filled skutterudite LaRu$_{4}$As$_{12}$ by r²SCAN → net magnetization 0.00 μB/atom
iridium(III) bromide (IrBr$_{3}$) (space group No. 12) by r2SCAN+rVV10 → net magnetization 0.00 μB/atom
CsSbSe$_{2}$ (space group No. 166) by r²SCAN → net magnetization 0.00 μB/atom
alpha-terbium metaborate by r2SCAN+rVV10 (remark: 4f moments left out) → net magnetization 0.00 μB/atom